DFT results

optB88-vdW on rev-vdW-DF2 geometries run on bare Ni(111), ordered monolayer of C6H6O (R-OH → RO* + ½ H2, R = phenyl), 3.85 molecules per nm², 2 per cell (remark: not checked against measurements; a ring has leant over, and binds through its carbons) finished: average reaction energy per adsorbate (uncoated surface and gas as reference, negative = favourable) = -1.20 eV
HSE06 run on HfZrO4 (hafnium zirconium oxide) (Pc, no. 7), Al_Hf–La_Zr complex, polar orthorhombic phase, Hf and Zr in alternate (001) planes, charge -1, spin 1/2, about C1 symmetry, nucleus: O with 2 Zr at 2.04 to 2.17 Å and 1 Hf at 2.13 Å, 4.57 Å from the atom with the most spin (remark: this charge is never the stable one) finished: l = 1 component of the spin population in the atom's PAW sphere = 0.027 electrons
rev-vdW-DF2 run on surface reaction Al(CH3)Cl2_ads → Al(CH3)Cl_ads + Cl_ads on RuAl(110), Al/Ru termination (remark: this method puts whole depositions too far uphill) finished: reaction energy with each species adsorbed separately = -0.02 eV
RPBE//rev-vdW-DF2 run on reaction Rh(acac)3(g) + 69/2 O3(g) → Rh(s) + 15 CO2(g) + 69/2 O2(g) + 21/2 H2O(g), acac: acetylacetonate (remark: this method missed its lab check, putting depositions too far uphill) finished: ΔE_el for the reaction = -121.88 eV, reaction Gibbs energy at 200 °C with all gaseous species at partial pressures of 1 bar = -138.47 eV, reaction Gibbs energy at 300 °C with all gaseous species at partial pressures of 1 bar = -142.00 eV, reaction Gibbs energy at 400 °C with all gaseous species at partial pressures of 1 bar = -145.45 eV
HSE06 run on MgAl2O4 spinel (Fd-3m, no. 227), point defect Fe_i (remark: a lower state may be missing; less sure for a partly filled d or f shell; the host's gap may be too narrow; this method missed its lab check) finished: (+3/+2) triple donor level above the valence band = 1.86 eV, (+3/+2) triple donor level below the conduction band = 5.32 eV, (+2/+1) double donor level above the valence band = 4.82 eV, (+2/+1) double donor level below the conduction band = 2.36 eV, (+1/0) donor level above the valence band = 6.58 eV, (+1/0) donor level below the conduction band = 0.60 eV
HSE06 run on N_O point defect close to the interface of amorphous SiO2 on amorphous InGaZnO4, interface 1, depth 1.3 Å into a-SiO2, CN(Si) = 2, CN(Zn) = 1 (remark: one site in one model; this method missed its lab check) finished: Fermi level above the amorphous InGaZnO4 VBM at which charge states +1 and 0 have equal formation energy = 0.97 eV, depth of the (+1/0) defect level below the conduction band edge of amorphous InGaZnO4 = 1.66 eV, Fermi level above the amorphous SiO2 VBM at which charge states +1 and 0 have equal formation energy = 1.43 eV, depth of the (+1/0) defect level below the conduction band edge of amorphous SiO2 = 6.04 eV, Fermi level above the amorphous InGaZnO4 VBM at which charge states 0 and -1 have equal formation energy = 1.91 eV, depth of the (0/-1) defect level below the conduction band edge of amorphous InGaZnO4 = 0.71 eV
HSE06 run on m-HfO2, Nb_Hf–Si_Hf complex, total spin moment of 1 μB in the 0 charge state and 2 μB in the -1 charge state, with a metastable structure in the 0 charge state (remark: such values missed their lab check) finished: Franck–Condon energy E_FC in final charge state 0, from the ground-state geometry of initial charge state -1 = 0.90 eV, Huang-Rhys parameter for charge state 0, from the relaxed geometry of charge state -1 = 16, effective phonon energy ħΩ in charge state 0, along the 0/-1 configuration coordinate = 49 meV, Franck–Condon energy E_FC in final charge state -1, from the ground-state geometry of initial charge state 0 = 0.87 eV, Huang-Rhys parameter for charge state -1, from the relaxed geometry of charge state 0 = 16, effective phonon energy ħΩ in charge state -1, along the 0/-1 configuration coordinate = 47 meV
RPBE on rescaled r2SCAN geometries run on Nb (Im-3m), free-standing 1.17 nm thick (110) film, 5 atomic layers, with 6.4 N atoms/nm² adsorbed in an ordered layer on the top face (remark: functionals differ widely on its moments) finished: maximum atomic magnetic moment = 0.00 μ_B
RPBE//rev-vdW-DF2 run on Al(C2H5)3 adsorbed on Al/Ir-terminated IrAl(110) precovered with 2.9 PF3 per nm², 1.02 nm² cell (remark: the same calculation in rev-vdW-DF2 missed its lab check on clean surfaces; a bond is so stretched that an adsorbate may be little more than its pieces; an adsorbed state may be short-lived; it may split as it lands) finished: ΔE_ads (negative for stable adsorption) = 0.92 eV, adsorption energy difference from the bare surface (positive if weaker) = 1.50 eV
rev-vdW-DF2 + harmonic transition-state theory run on inward diffusion of N at the stepped Ir(211) surface, the most weakly bound atom of an adsorbed layer of 5.5 N atoms/nm² (4 per cell), with the others left on the surface, from its most stable site on the surface to that up to 2.15 Å deep (remark: not checked against measurements; metastable, as a structure with two adatoms bonded lies lower) finished: base-10 logarithm of the rate constant in s⁻¹ at 200 °C = -9.2, base-10 logarithm of the rate constant in s⁻¹ at 300 °C = -5.4, base-10 logarithm of the rate constant in s⁻¹ at 400 °C = -2.7
LAK ΔSCF on r2SCAN geometries run on W(110)/a-Al2O3/W(110), W atom (bonded to 1 O at 2.16 Å, 8 W at 2.62 to 3.22 Å and 1 Al at 3.06 Å; in the electrode's outer plane) in a stack (remark: atoms' shifts narrowly missed their lab check; one small model of the interface; the stack has a lower, rebuilt form) finished: W 4f7/2 XPS peak position in binding energy (E_F = 0, calibrated to one measured peak) = 31.25 eV, W 4f binding energy shift relative to the average peak position in the electrode interior = 0.08 eV
r2SCAN+rVV10 run on wurtzite-phase ZnO(0001) ALD starting surface with 5.6 bridging hydroxyls (OH) per nm², reaction O-H* + In(NMe2)3 → O-In(NMe2)2* + HNMe2 (first ligand exchange), slab model with a 1.08 nm² lateral cell (remark: this method missed its lab check on barriers; a more strongly bound state lies off this path; the polar slab has an unscreened field) finished: surface reaction barrier from the adsorbed reactant, E_act = 0.59 eV, energetic span of the reaction path, desorption included (largest rise from any state to a later one) = 0.83 eV
HSE06 run on interstitial O near the interface of amorphous Al2O3 on amorphous SiO2, 0.7 Å into the amorphous SiO2 from interface 2, bonded to 1 Al + 1 Si at charge +1, bonded to 1 Al + 1 Si at charge -2, Fermi level at the VBM of amorphous Al2O3, against O2 molecules (remark: one site in one model; not checked against measurements) finished: defect formation energy in charge state 0 = 1.22 eV
PBEsol on HSE06 geometries run on hexagonal La2O3 (P-3m1), Al on La's site next to Ge on La's site, charge 0, spin 1/2, about C1 symmetry, nucleus: Ge with 3 O at 1.80 to 1.83 Å, part of the defect and with the most spin (remark: this charge is never the stable one) finished: C_Q(⁷³Ge) = -12.7 MHz, spin-up minus spin-down electron count in the atom's Voronoi cell = 0.448 electrons
HSE06+rVV10 on r2SCAN+rVV10 geometries run on Bi adatom on free-standing O-doped 1H-MoTe2 monolayer (one upper-face Te replaced by O), binding site reached from above, in-plane periodic sheet, 63 atoms per cell excluding the adatom finished: top filled electronic level, measured from the vacuum level on the side where the atom sits = -5.31 eV, LUMO energy relative to the vacuum level on the atom's side = -3.89 eV
LAK on r2SCAN geometries run on amorphous Ga-Zn-O with Ga:Zn = 1:1, Ga atom (bonded to 4 O at 1.78 to 1.92 Å), melt-quench model no. 6, without defects (remark: such values missed their lab check; a learned potential made the glass) finished: ⁷¹Ga C_Q = 28.0 MHz
RPBE at r2SCAN's lattice run on HfSiO4 (I4_1/amd, no. 141), La_Hf–P_Si complex, defect charge -2, C1 point symmetry finished: average distance between the defect P atom and 3 neighboring O atoms = 1.579 Å
scalar-relativistic r2SCAN run on single gas-phase pair of neutral Os and Ir atoms, μ < 0 if Ir is δ−, lowest-energy electronic solution found finished: net electric dipole at a pair distance of 1 Å = -0.69 D, net electric dipole at a pair distance of 1.1 Å = -0.44 D, net electric dipole at a pair distance of 1.2 Å = -0.40 D, net electric dipole at a pair distance of 1.3 Å = -0.09 D, net electric dipole at a pair distance of 1.4 Å = 0.04 D, net electric dipole at a pair distance of 1.5 Å = 0.10 D
HSE06 ΔSCF on r2SCAN+rVV10 geometries run on hydroxylated α-quartz SiO2(0001) (9.7 geminal OH/nm²), surface O atom (bonded to H and Si, and to In of the adsorbate; donating an H bond to O; 0.2 Å below the adsorbate-free surface's top heavy atom) beside the adsorbed product of the step O-H* + InMe3 → O-InMe2* + CH4, adsorbed at a surface density of 0.70 × 10¹⁴ per cm² (remark: its lab check passed, but had no case like this; the product may have lower forms) finished: O 1s binding energy (referenced to the vacuum level of the adsorbate-free surface, calibrated to one measured line) = 538.63 eV, binding energy offset of the oxygen 1s photoemission peak from the substrate's own peak = 0.65 eV
HISS run on an O vacancy with added F near the interface of amorphous ZrO2 on amorphous Al2O3, 1.8 Å into the amorphous ZrO2 from interface 1 (remark: one site in one model; a lower structure may be missing; not checked against measurements) finished: E_b(F) at E_F = E_V of a-ZrO2 (vs. free F atom, E_b > 0 means bound) = 1.47 eV, E_bind of F (isolated-atom reference, positive = stable against loss of the atom), E_F at mid-gap of amorphous ZrO2 = 4.40 eV
PBEsol on HSE06 geometries run on AlN (aluminum nitride), B_Al–Ge_Al complex, charge 0, spin 1/2, about C1 symmetry, nucleus: Ge with 4 N at 1.95 to 2.08 Å, part of the defect and with the most spin (remark: this charge is never the stable one) finished: C_Q(⁷³Ge) = 17.3 MHz, spin-up minus spin-down electron count in the atom's Voronoi cell = 0.261 electrons
r2SCAN+rVV10//rev-vdW-DF2 run on SiH4 on Mo(321) with 3.0 preadsorbed (CH3)3CN per nm², slab area 1.67 × 10⁻¹⁴ cm² per cell (remark: the same calculation in rev-vdW-DF2 missed its lab check on clean surfaces; the layer rearranges into a higher form than its reference, and a lower one may exist; an adsorbed state may be short-lived; it may split as it lands; the layer has a lower arrangement that the search missed; the search may have missed a lower arrangement of the layer) finished: ΔE_ads (negative for stable adsorption) = -1.32 eV
PBEsol ΔSCF on r2SCAN+rVV10 geometries run on Si0.5Ge0.5(100)-(2×1), with one H on each dimer atom, N atom (in C6H18AlN3; bonded to 2 C and Al; one of 2 alike) of reacted Al(NMe2)3 (inserted into a surface Ge-Si bond), coverage 0.82 per nm² (remark: its lab check passed, but had no case like this; one random arrangement of the alloy; other products may be lower) finished: N 1s binding energy (referenced to the vacuum level of the adsorbate-free surface, calibrated to one measured line) = 402.23 eV
r2SCAN+rVV10 run on Nb_4/Si(100)-p(2×2), clean, asymmetric dimers, energetically preferred 3D or upright adsorption geometry (remark: may include a change of the surface itself; an atom lies within the surface) finished: minimum Nb–Nb distance within the cluster = 2.45 Å, shortest bond length to surface Si = 2.52 Å, overall charge state of the cluster from Bader charge analysis = 2.70 e, net Hirshfeld spin moment of the cluster = 0.3 μ_B, metal–support adhesion energy of the whole cluster, with the free cluster held in its adsorbed shape (positive if bound) = 15.21 eV
DD-PBE0 on HSE06 geometries run on 4H-SiC (P63mc), S on C's site next to interstitial N, 4H polytype, charge 0, spin 1/2, on the hexagonal site of C, about C1 symmetry, nucleus: Si with 3 C at 1.84 to 1.88 Å, 1 S at 2.14 Å and 1 Si at 2.63 Å, with the most spin (remark: this charge is never the stable one; the isotropic part lacks core polarization) finished: ²⁹Si Fermi contact term = -101 MHz, axial component b of the ²⁹Si hyperfine tensor (A∥ = a + 2b) = -28.1 MHz
harmonic transition-state theory on optB88-vdW//rev-vdW-DF2 run on reaction Al(CH3CH(CH2)CH3)(dmap)* → Al(dmap)* + CH3CH(CH2)CH3* on Al-terminated NiAl(100), dmap: 1-dimethylamino-2-propoxide (remark: the same calculation in rev-vdW-DF2 missed its lab check on barriers; the saddle has no imaginary mode on a rigid slab) finished: log10 of the forward rate constant in s⁻¹ at 200 °C = 6.1, log10 of the forward rate constant in s⁻¹ at 300 °C = 7.2, log10 of the forward rate constant in s⁻¹ at 400 °C = 7.9, log10 of the reverse reaction rate per site in s⁻¹ at unit coverages and 300 °C = 4.6
HISS run on m-ZrO2, point defect Ag_Zr, overall spin moment 0 μB when the defect charge is -1, 1 μB when it is -2 (remark: the host also self-traps holes; such barriers missed their lab check, and real ones can be far lower) finished: classical barrier for hole capture at charge state -2 (configuration-coordinate diagram) = 0.28 eV, Marcus-theory energy barrier to hole capture, initial charge -2 = 0.20 eV
ωB97M-V/SMD//B3LYP-D4 run on the aqueous cleavage of the Ga-O bond of Ga(OH)F(H2O)-OGa(OH)2(H2O) (a cluster model of Ga2O3) by HF2⁻, 3 further explicit waters, etchant at 1 mol/L, a path on which the metal first binds the new group (remark: this method missed its lab check; includes the metal's uptake of water; the metal may hold too few waters; forms with a further bridge, which can be much lower, were left out) finished: G(product complex) − G(separated reactants) at 25 °C = -45.4 kJ/mol
transition-state theory on RPBE//r2SCAN+rVV10 run on ZnF2(110) with one added ZnF2 unit, ligand transfer F* + SiHCl(CH3)2 → Cl* + SiHF(CH3)2, which hands Cl to the added Zn atom (originally bonded to 5 F), 1.65 nm² cell (remark: r2SCAN+rVV10 missed its lab check on barriers) finished: log10 of the surface reaction rate constant in s⁻¹ at 150 °C, from the adsorbed state = 2.2, log10 of the surface reaction rate constant in s⁻¹ at 250 °C, from the adsorbed state = 4.2, log10 of the surface reaction rate constant in s⁻¹ at 350 °C, from the adsorbed state = 5.6
TASK run on interstitial H near the interface of orthorhombic Hf0.5Zr0.5O2(100) on amorphous Al2O3, 3.5 Å into the amorphous Al2O3 from interface 1, bonded to 1 O at charge +1, bonded to 2 Al at charge -1 (remark: one site in one model; a metastable level in HSE06; the same calculation in HSE06 missed its lab check) finished: Fermi energy, from the orthorhombic Hf0.5Zr0.5O2 VBM, at which charge states 0 and -1 are equally stable = 1.72 eV
r2SCAN on r2SCAN+rVV10 geometries run on bare β-Si3N4(0001), C atom (bonded to 2 H, C and Ga; one of 2 alike) of intact adsorbed GaEt3, coverage 0.67 per nm² (remark: the surface is metastable, as it has a lower form; partly dissociated, with a bond stretched by over 18%; at best metastable, as a reacted form is lower) finished: Bader atomic charge q(C) in the electronic ground state = -0.37 e, atoms-in-molecules (AIM) charge on C with the core vacancy present and its charge counted = -1.19 e, screening electrons gained by the adsorbate with the core hole (Bader count, which overstates charge transfer) = 0.20, range of initial-state C 1s core-level shifts among like atoms (max − min) = 0.27 eV
r2SCAN run on Mg/Zr co-substituted AlN in the layered hexagonal phase, kept flat, with cation-site fractions of 8.33% and 8.33%, respectively, epitaxially strained to the (0001) plane of the wurtzite phase at 0% biaxial strain, single Al40Mg4Zr4N48 SQS (remark: not checked against measurements) finished: energy difference from the wurtzite film, E − E_film(wurtzite) = 328.2 meV per formula unit